According to DD-r2SCAN, Al on Ti's site next to N on O's site in anatase TiO2 (I41/amd) (in its lowest form at each charge) (remark: the supercell may bias an open shell's anisotropy; not checked against measurements) has a P_min (q = +1, EF at VBM), lowest principal value of the elastic dipole tensor Pij (P > 0 for expansion) of 2.4 eV, an intermediate principal component of the defect elastic dipole in charge state +1, Fermi energy at the valence-band maximum, positive for a defect that expands the host of 13.0 eV and a maximum eigenvalue of the elastic dipole tensor Pij for q = +1 and EF = E_VBM (positive = expansive) of 13.8 eV. At the DD-r2SCAN level, the oxygen vacancy in Si2N2O (disilicon dinitride oxide) (Cmc21) (global-minimum configuration found for each charge state) (remark: not checked against measurements) shows a lowest principal elastic dipole moment at charge 0 (positive sign: defect expands the lattice) of -19.1 eV, a second-largest principal component of the elastic dipole tensor for charge state 0 (positive if the defect expands the lattice) of -6.0 eV and a highest principal component of the elastic dipole tensor, P_max (charge state 0, positive for expansion of the host) of -3.4 eV. According to r2SCAN, a zirconium-vacancy complex (Zr_Mo–V_Mo) in Mo (molybdenum) (Im-3m) (lowest-energy structure on the migration pathway) (remark: the same calculation in PBEsol missed its lab check) has a minimum principal component of the elastic dipole tensor (positive = expansive) of -4.0 eV, an intermediate eigenvalue of the elastic dipole tensor (positive for lattice expansion) of 1.1 eV and a largest principal value of the elastic dipole tensor (positive for lattice expansion) of 1.1 eV. At the HSE06 level, the aluminum-oxygen pair (Al_Zn–O_i) in InGaZnO4 (IGZO) (P2/m) (cation-ordered cell, minimum-energy defect configuration for every charge state) (remark: not checked against measurements) shows a P_min (q = +1, EF at VBM), lowest principal value of the elastic dipole tensor Pij (P > 0 for expansion) of 5.2 eV, an intermediate principal component of the defect elastic dipole in charge state +1, Fermi energy at the valence-band maximum, positive for a defect that expands the host of 7.0 eV and a maximum eigenvalue of the elastic dipole tensor Pij for q = +1 and EF = E_VBM (positive = expansive) of 15.3 eV.